Task: estimate the SevenNet-0 (machine-learned potential) result for BiCsF$_{6}$Rb$_{2}$ (space group R3).
Answer: modulus of rigidity (Hill average) 9.98 GPa, E$_{VRH}$ 26.33 GPa, elastic stiffness constant C$_{11}$ 42.45 GPa, elastic stiffness constant C$_{12}$ 22.41 GPa, elastic stiffness constant C$_{13}$ 17.16 GPa and elastic stiffness constant C$_{33}$ 27.83 GPa

Q: What does r2SCAN+D3(BJ) give for LaMnSi (space group P4/nmm) (remark: without LO-TO splitting)?
A: The highest-frequency Γ mode without LO–TO splitting is 351 cm^-1.

Q: What does r2SCAN give for Ge$_{3}$Se$_{2}$Sn$_{2}$Te$_{3}$ (space group Cm)?
A: The calculated band gap is 0.4 eV.

Task: estimate the r2SCAN+SOC result for In$_{3}$PdSr$_{2}$ (space group Cm).
Answer: electronic DOS in a window of about ±0.2 eV centered on the Fermi energy 0.335 states/eV per atom

Task: estimate the HSE06 result for AgLa$_{2}$Rh$_{2}$ (space group P2/m).
Answer: volume 24 Å³ per atom

Task: estimate the MACE-MPA-0 (machine-learned potential) result for Au$_{2}$Ba$_{2}$Sn (space group Immm) ((100)-plane biaxial strain: +3%, cell clamped out of plane) (remark: without LO-TO splitting).
Answer: highest-frequency Γ mode without LO–TO splitting 73 cm^-1

Q: What does HSE06+D3(BJ) give for Cl$_{4}$SeTeZn$_{4}$ (space group C2/m) (remark: doubtful: it relaxed to a cell whose proportions differ from the given one's by over 8%)?
A: The calculated band gap is 0.3 eV.

Q: What does PBEsol give for Ge$_{2}$Ru$_{3}$Ta (space group P4/mmm) (uniaxial strain ∥ [001]: +0.8%)?
A: The cell parameter a is 2.983 Å, the unit-cell parameter c is 9.529 Å, the D$_{calc}$ is 12.32 g/cc, the average nearest-neighbour interatomic distance is 2.602 Å, the shortest Ge–neighbor distance in the first coordination shell is 2.561 Å and the longest Ge bond length in the first coordination shell is 2.609 Å.

Task: estimate the DD-r2SCANH result for gadolinium pyrosilicate (space group C2/m).
Answer: maximum spin magnetic moment on a single atom 6.954 μ_B

Q: What does r2SCAN give for NbO$_{6}$SbSr (space group Cm)?
A: The formation energy from the elements is -2.5 eV per atom.

Task: estimate the LDA result for In5N2PSbAs (space group Cm).
Answer: electronic DOS in a window of about ±0.4 eV centered on the Fermi energy 0.133 states/eV per atom

Task: estimate the PBEsol result for MgAg2GeSe4 (space group I-4) (-0.8% uniaxial strain along [100]).
Answer: min. optical phonon freq. at Γ (imag. as negative) 18.74 cm^-1